Calculated properties

According to r2SCAN meta-GGA, an In atom (with a share of the trapped electrons; neighbours O at 2.17 and 2.23 Å; nearest metal Ga at 3.01 Å; 3.64 Å from the defect) at an O vacancy holding one H (charge -1; as H on metal; the missing O was bonded to 1 In and 2 Ga; nearest metals Ga at 1.8 Å, In at 2.1 Å, Ga at 2.7 Å, In at 3.2 Å and Zn at 3.3 Å) in In-Ga-Zn oxide (amorphous, 2:1:1 metal atomic ratio) (remark: a learned potential made the glass; it may ionize in a larger cell; metals trap two of the electrons, and in HSE06 such forms are almost never as stable as charge +1; includes a lasting rearrangement of the glass) has an excess s-electron population in the atomic sphere over that of the same atom in the absence of the defect of 0.34.
According to r2SCAN meta-GGA, a Ga atom (with a share of the trapped electrons; neighbours O at 1.88, 1.89 and 1.91 Å; nearest metal In at 2.79 Å; 3.29 Å from the defect) at interstitial H (charge -1; as a hydroxyl; nearest metals Ga at 2.6 Å, Zn at 2.6 Å, Zn at 2.8 Å, In at 2.9 Å and In at 3.1 Å) in am-InGaZnO₄ (remark: a learned potential made the glass; metals trap two of the electrons, and in HSE06 such forms are almost never as stable as charge +1) has an excess s-electron population in the atomic sphere over that of the same atom in the absence of the defect of 0.10.
At the r2SCAN meta-GGA level, an In atom (with a share of the trapped electrons; neighbours O at 2.11, 2.23, 2.27 and 2.43 Å; nearest metal In at 2.82 Å; 4.17 Å from the defect) at interstitial H (charge -1; as a hydroxyl; nearest metals In at 2.4 Å, In at 2.6 Å, In at 2.6 Å, Ga at 2.7 Å and In at 3.0 Å) in In-Ga-Zn oxide (amorphous, 5:1:3 metal atomic ratio) (remark: a learned potential made the glass; the structure isn't a minimum in HSE06; it may ionize in a larger cell; metals trap two of the electrons, and in HSE06 such forms are almost never as stable as charge +1) shows an excess s-electron population in the atomic sphere over that of the same atom in the absence of the defect of 0.18.
According to r2SCAN meta-GGA, a Zn atom (with a share of the trapped electrons; neighbours O at 1.92, 1.96 and 2.02 Å; nearest metal In at 2.67 Å; 1.98 Å from the defect) at an O vacancy (charge 0; the missing O was bonded to 2 In and 2 Zn; nearest metals In at 2.0 Å, Zn at 2.0 Å, Zn at 2.1 Å, In at 2.4 Å and Zn at 3.4 Å) in amorphous In-Zn oxide (In:Zn = 1:2) (remark: a learned potential made the glass; it may ionize in a larger cell) has an excess s-electron population in the atomic sphere over that of the same atom in the absence of the defect of 0.05.
According to r2SCAN meta-GGA, a Zn atom (with a share of the trapped electrons; neighbours O at 1.92, 2.17 and 2.19 Å; nearest metal Ga at 2.45 Å; 1.56 Å from the defect) at an O vacancy (charge 0; the missing O was bonded to 1 Ga and 2 Zn; nearest metals Zn at 1.6 Å, Ga at 1.6 Å, Zn at 2.2 Å, Zn at 2.6 Å and Ga at 3.3 Å) in In-Ga-Zn oxide (amorphous, 1:3:6 metal atomic ratio) (remark: a learned potential made the glass) has an excess s-electron population in the atomic sphere over that of the same atom in the absence of the defect of 0.06.
According to r2SCAN meta-GGA, an In atom (with a share of the trapped electrons; neighbours O at 2.20, 2.21, 2.24, 2.40 and 2.54 Å; nearest metal Ga at 2.70 Å; 1.65 Å from the defect) at an O vacancy (charge 0; the missing O was bonded to 1 In and 2 Ga; nearest metals Ga at 1.6 Å, In at 1.6 Å, Ga at 2.7 Å, Ga at 3.0 Å and In at 3.2 Å) in amorphous indium gallium oxide with an atomic In:Ga ratio of 1:1 (remark: a learned potential made the glass) has an excess s-electron population in the atomic sphere over that of the same atom in the absence of the defect of 0.12.
At the r2SCAN meta-GGA level, an In atom (with a share of the trapped electrons; neighbours O at 2.13, 2.13 and 2.26 Å; nearest metal In at 2.81 Å; 1.49 Å from the defect) at an O vacancy (charge 0; the missing O was bonded to 3 In; nearest metals In at 1.5 Å, In at 2.1 Å, In at 2.5 Å, Zn at 2.8 Å and Zn at 3.3 Å) in In-Ga-Zn oxide (amorphous, 4:2:3 metal atomic ratio) (remark: a learned potential made the glass) shows an excess s-electron population in the atomic sphere over that of the same atom in the absence of the defect of 0.18.
According to r2SCAN meta-GGA, a Zn atom (with a share of the trapped electrons; neighbours O at 1.94, 2.02 and 2.17 Å; nearest metal In at 2.63 Å; 2.33 Å from the defect) at interstitial H (charge -1; as a hydroxyl; nearest metals Zn at 2.3 Å, Zn at 2.4 Å, In at 2.5 Å, Zn at 2.8 Å and Zn at 3.1 Å) in In-Ga-Zn oxide (amorphous, 1:1:2 metal atomic ratio) (remark: a learned potential made the glass; metals trap two of the electrons, and in HSE06 such forms are almost never as stable as charge +1) has an excess s-electron population in the atomic sphere over that of the same atom in the absence of the defect of 0.06.
At the r2SCAN meta-GGA level, a Ga atom (with a share of the trapped electrons; neighbours O at 1.88, 1.90 and 1.93 Å; nearest metal In at 2.69 Å; 1.7 Å from the defect) at an O vacancy holding one H (charge -1; as H on metal; the missing O was bonded to 1 In and 2 Ga; nearest metals Ga at 1.7 Å, Ga at 1.9 Å, In at 2.0 Å, In at 3.2 Å and Ga at 3.2 Å) in amorphous indium gallium oxide with an atomic In:Ga ratio of 3:1 (remark: a learned potential made the glass; it may ionize in a larger cell; metals trap two of the electrons, and in HSE06 such forms are almost never as stable as charge +1) shows an excess s-electron population in the atomic sphere over that of the same atom in the absence of the defect of 0.13.
At the r2SCAN meta-GGA level, an In atom (with a share of the trapped electrons; neighbours O at 2.18, 2.26, 2.26, 2.34 and 2.43 Å; nearest metal In at 2.80 Å; 2.59 Å from the defect) at interstitial H (charge -1; as a hydroxyl; nearest metals In at 2.6 Å, In at 2.6 Å, Zn at 2.7 Å, In at 2.7 Å and Zn at 2.7 Å) in amorphous indium zinc oxide with an atomic In:Zn ratio of 1:1 (remark: a learned potential made the glass; the structure isn't a minimum in HSE06; it may ionize in a larger cell; metals trap two of the electrons, and in HSE06 such forms are almost never as stable as charge +1; includes a lasting rearrangement of the glass) shows an excess s-electron population in the atomic sphere over that of the same atom in the absence of the defect of 0.07.
According to r2SCAN meta-GGA, an In atom (with a share of the trapped electrons; neighbours O at 2.17, 2.22 and 2.27 Å; nearest metal Zn at 2.80 Å; 4.38 Å from the defect) at interstitial H (charge -1; as a hydroxyl; nearest metals Zn at 2.4 Å, Zn at 2.4 Å, Zn at 2.6 Å, Zn at 2.8 Å and Zn at 2.9 Å) in amorphous indium zinc oxide with an atomic In:Zn ratio of 1:5 (remark: a learned potential made the glass; it may ionize in a larger cell; metals trap two of the electrons, and in HSE06 such forms are almost never as stable as charge +1; includes a lasting rearrangement of the glass) has an excess s-electron population in the atomic sphere over that of the same atom in the absence of the defect of 0.22.
According to r2SCAN meta-GGA, an In atom (with a share of the trapped electrons; neighbours O at 2.16, 2.16, 2.21, 2.29 and 2.29 Å; nearest metal In at 2.96 Å; 1.89 Å from the defect) at an O vacancy (charge 0; the missing O was bonded to 2 In and 1 Ga; nearest metals In at 1.7 Å, In at 1.9 Å, Ga at 2.3 Å, In at 3.3 Å and In at 3.7 Å) in In-Ga-Zn oxide (amorphous, 3:1:2 metal atomic ratio) (remark: a learned potential made the glass; it may ionize in a larger cell) has an excess s-electron population in the atomic sphere over that of the same atom in the absence of the defect of 0.07.
At the r2SCAN meta-GGA level, a Zn atom (with a share of the trapped electrons; neighbours O at 1.92, 1.98 and 2.07 Å; nearest metal In at 2.62 Å; 4.04 Å from the defect) at interstitial H (charge -1; as a hydroxyl; nearest metals Zn at 2.4 Å, Zn at 2.4 Å, Zn at 2.6 Å, In at 2.9 Å and In at 3.0 Å) in In-Ga-Zn oxide (amorphous, 2:1:2 metal atomic ratio) (remark: a learned potential made the glass; it may ionize in a larger cell; metals trap two of the electrons, and in HSE06 such forms are almost never as stable as charge +1; includes a lasting rearrangement of the glass) shows an excess s-electron population in the atomic sphere over that of the same atom in the absence of the defect of 0.05.
At the r2SCAN meta-GGA level, an In atom (with a share of the trapped electrons; neighbours O at 2.13, 2.17 and 2.17 Å; nearest metal Ga at 2.63 Å; 3.52 Å from the defect) at interstitial H (charge -1; as a hydroxyl; nearest metals Zn at 2.6 Å, Ga at 2.6 Å, Ga at 2.7 Å, In at 3.3 Å and In at 3.3 Å) in In-Ga-Zn oxide (amorphous, 1:3:2 metal atomic ratio) (remark: a learned potential made the glass; metals trap two of the electrons, and in HSE06 such forms are almost never as stable as charge +1) shows an excess s-electron population in the atomic sphere over that of the same atom in the absence of the defect of 0.22.
According to r2SCAN meta-GGA, an In atom (with a share of the trapped electrons; neighbours O at 2.08, 2.17, 2.19 and 2.20 Å; nearest metal In at 2.92 Å; 2.45 Å from the defect) at an O vacancy holding one H (charge -1; as H on metal; the missing O was bonded to 4 In; nearest metals In at 2.2 Å, In at 2.4 Å, In at 2.5 Å, In at 2.6 Å and In at 2.6 Å) in In-Ga-Zn oxide (amorphous, 10:1:1 metal atomic ratio) (remark: a learned potential made the glass; it may ionize in a larger cell; metals trap two of the electrons, and in HSE06 such forms are almost never as stable as charge +1) has an excess s-electron population in the atomic sphere over that of the same atom in the absence of the defect of 0.08.
At the r2SCAN meta-GGA level, an In atom (with a share of the trapped electrons; neighbours O at 2.13, 2.25, 2.26 and 2.40 Å; nearest metal In at 2.89 Å; 1.94 Å from the defect) at an O vacancy holding one H (charge -1; as H on metal; the missing O was bonded to 3 In; nearest metals In at 1.9 Å, In at 2.0 Å, In at 2.4 Å, In at 2.7 Å and Zn at 4.0 Å) in amorphous indium zinc oxide with an atomic In:Zn ratio of 5:1 (remark: a learned potential made the glass; the structure isn't a minimum in HSE06; it may ionize in a larger cell; metals trap two of the electrons, and in HSE06 such forms are almost never as stable as charge +1) shows an excess s-electron population in the atomic sphere over that of the same atom in the absence of the defect of 0.17.
According to r2SCAN meta-GGA, an In atom (with a share of the trapped electrons; neighbours O at 2.12, 2.14, 2.23 and 2.33 Å; nearest metal Zn at 2.57 Å; 2.33 Å from the defect) at interstitial H (charge -1; as a hydroxyl; nearest metals In at 2.3 Å, Zn at 2.4 Å, In at 2.6 Å, In at 2.7 Å and In at 3.4 Å) in amorphous In-Ga-Zn oxide (In:Ga:Zn = 4:1:1) (remark: a learned potential made the glass; it may ionize in a larger cell; metals trap two of the electrons, and in HSE06 such forms are almost never as stable as charge +1; includes a lasting rearrangement of the glass) has an excess s-electron population in the atomic sphere over that of the same atom in the absence of the defect of 0.16.
According to r2SCAN meta-GGA, a Ga atom (with a share of the trapped electrons; neighbours O at 1.89, 1.90 and 1.96 Å; nearest metal Zn at 2.52 Å; 1.57 Å from the defect) at an O vacancy (charge 0; the missing O was bonded to 1 Ga and 2 Zn; nearest metals Ga at 1.6 Å, Zn at 1.7 Å, Zn at 2.4 Å, Zn at 2.8 Å and Zn at 2.8 Å) in amorphous Ga-Zn oxide (Ga:Zn = 1:5) (remark: a learned potential made the glass) has an excess s-electron population in the atomic sphere over that of the same atom in the absence of the defect of 0.12.